RPBE gives Sb diffusion along the (11-21)[1-100] symmetric tilt grain boundary in hcp Ru (remark: the same calculation in r2SCAN missed its lab check) an activation enthalpy of diffusion in the [1-100] direction, including any defect formation enthalpy of 2.92 eV, an activation enthalpy of diffusion in the [11-2-6] direction, including any defect formation enthalpy of 2.92 eV, a change in diffusion activation energy from bulk to boundary (direction of lowest activation energy) of -1.48 eV and an activation enthalpy of s·δ·D<sub>gb</sub> relative to volume diffusion, lowest-energy direction of -2.02 eV.
GGA-PBEsol predicts that La diffusion along the Σ11 (113)[1-10] symmetric tilt grain boundary in fcc Rh (remark: the same calculation in r2SCAN missed its lab check) has an activation enthalpy of diffusion in the [1-10] direction, including any defect formation enthalpy of 3.18 eV, an activation enthalpy of diffusion in the [33-2] direction, including any defect formation enthalpy of 3.68 eV, a change in diffusion activation energy from bulk to boundary (direction of lowest activation energy) of 0.12 eV and an activation enthalpy of s·δ·D<sub>gb</sub> relative to volume diffusion, lowest-energy direction of -1.44 eV.
GGA-PBEsol predicts that diffusion of sulfur atoms along the Σ9 coincidence-site-lattice symmetric tilt boundary (114)[1-10] in fcc iridium (remark: the same calculation in r2SCAN missed its lab check) has an activation enthalpy of diffusion in the [1-10] direction, including any defect formation enthalpy of 0.86 eV, an activation enthalpy of diffusion in the [22-1] direction, including any defect formation enthalpy of 3.31 eV, a change in diffusion activation energy from bulk to boundary (direction of lowest activation energy) of -2.16 eV and an activation enthalpy of s·δ·D<sub>gb</sub> relative to volume diffusion, lowest-energy direction of -3.85 eV.
r2SCAN meta-GGA predicts that B diffusion along the Σ17 (530)[001] symmetric tilt grain boundary in bcc Mo (remark: this method missed its lab check) has an activation enthalpy of diffusion in the [001] direction, including any defect formation enthalpy of 2.58 eV, an activation enthalpy of diffusion in the [3-50] direction, including any defect formation enthalpy of 2.70 eV, a change in diffusion activation energy from bulk to boundary (direction of lowest activation energy) of 1.29 eV and an activation enthalpy of s·δ·D<sub>gb</sub> relative to volume diffusion, lowest-energy direction of -1.94 eV.